First-principles data

zirconium niobium telluride ZrNbTe4 (space group C2/m, No. 12), nanosheet, 1-layer by HSE06+D3(BJ) => calculated energy band gap 0.00 eV
gallium aluminum nitride GaAl5N6 (space group P3m1, No. 156), neutral vacant nitrogen site (Va_N) (site 6 of 6), relative to the pure elements, supercell of 48 atoms by AM05 (remark: doubtful: it includes the strain energy of another functional's geometry) => defect formation energy 5.91 eV
yttrium scandium oxide YScO4 (space group Cm, No. 8) by r2SCAN => average volume per atom 11.8 A^3/atom
scandium manganese germanide ScMnGe (space group P31m, No. 157), neutral scandium-on-manganese antisite (Sc_Mn), relative to the pure elements, supercell of 27 atoms by PBEsol => defect formation energy 0.21 eV
lanthanum palladium manganese germanide LaPdMnGe2 (space group I-4m2, No. 119) by PBEsol+DMFT => maximum long-time d-shell magnetic moment in the paramagnetic phase 3.328 Bohr magnetons, largest instantaneous d-electron local moment 3.520 Bohr magnetons
MgZr6Al (space group P4/mmm), Sn substituting for Al, 1 in 4 by optB88-vdW (remark: doubtful: it includes the strain energy of another functional's geometry) => energy of substitution -0.30 eV
Al3GaS2Se3 (space group Cm, No. 8) by MACE-MPA-0 (machine-learned potential) => θD from the mean sound velocity 314.8 K
IrSnSe4 (space group C2/m), sheet, 2 layers by r2SCAN+D3(BJ)-ATM => average DOS within approximately ±0.2 eV of the Fermi level 0.619 states/eV per atom
Ti8Si2C3N3 (space group P-3m1) by r2SCAN => average DOS within approximately ±0.4 eV of the Fermi level 0.309 states/eV per atom
Ba8Pd4S3Te (space group C2/m, No. 12) by r2SCAN => heat of formation -1.36 eV atom⁻¹
sodium indium oxide Na5InO4 (space group Pmmn, No. 59), (010)-oriented surface, thickness t = 11.4 Å by LDA => ionization potential 3.95 eV
PtSeTe (space group P2_1/m, No. 11), neutral vacant platinum site (Va_Pt), relative to the pure elements, supercell of 24 atoms by r2SCAN (remark: doubtful: it includes the strain energy of another functional's geometry) => defect formation energy 1.98 eV
uranium tungsten boride UWB4 (space group Cmmm, No. 65), neutral uranium-on-tungsten antisite (U_W), 24-atom simulation cell by PBEsol => mean radial shift ⟨Δr⟩ of the defect's first neighbours (negative if inward) 0.093 Å, maximum host-atom displacement 0.211 Å
Fe7Co2 (space group P-3m1), (10-10) surface, 3.4 Å film by HSE06 => net magnetic moment μ 2.81 μB/atom
Hg3S2Se2Zn (space group Pmm2, No. 25), bromine substitutional on selenium (Br_Se), 1 in every 8 substituted by r2SCAN => cell parameter a 4.149 Å, unit cell dimension b 8.467 Å, cell length c 6.010 Å, average of the 4 shortest interatomic distances from the doping site 2.926 Å, relative variation of the volume per atom 1.938 %
Co6PtNi2Al3 (space group P-1), Pd substituting for Ni, 1 in 4 by HSE06 (remark: doubtful: it includes the strain energy of another functional's geometry) => energy of substitution -0.76 eV
GeSi3Sr2Zn4 (space group P-4m2, No. 115), neutral silicon-on-zinc antisite (Si_Zn) (site 3 of 3), relative to the pure elements, supercell of 30 atoms by BEEF-vdW (remark: doubtful: it includes the strain energy of another functional's geometry) => defect formation energy 0.64 eV
Ru2CoNi2Al3 (space group R3m), (11-20) surface, 4.1 Å film by PBEsol => average DOS within approximately ±0.2 eV of the Fermi level 0.954 states/eV per atom, spin polarization ratio near the Fermi energy -17.26 %, largest local spin magnetic moment μ_spin 1.719 Bohr magnetons
intermetallic Mg4Au2Sn (space group R-3m, No. 166), neutral vacant tin site (Va_Sn), relative to the pure elements, supercell of 28 atoms by PBEsol => defect formation energy 0.36 eV
MgTl2SiTe4 (space group I-42m), (100) surface, 8.3 Å film by r2SCAN => E_surf 0.17 J m⁻²
Mn4GaAl5 (space group C2/m), (100) surface, 17.7 Å film by HSE06 (remark: doubtful: it includes the strain energy of another functional's geometry) => E_surf 1.40 J m⁻²
intermetallic Ba3Pd4Zn4 (space group I-43m, No. 217), (100)-oriented surface, thickness t = 7.9 Å by r2SCAN => average DOS within approximately ±0.2 eV of the Fermi level 0.470 states/eV per atom
intermetallic Ni2ZnAl2 (space group P4/mbm, No. 127) by HSE06 => bulk modulus B 140 GPa
CaPdIn5 (space group P4/mmm) by HSE06 => average DOS within approximately ±0.4 eV of the Fermi level 0.300 states/eV per atom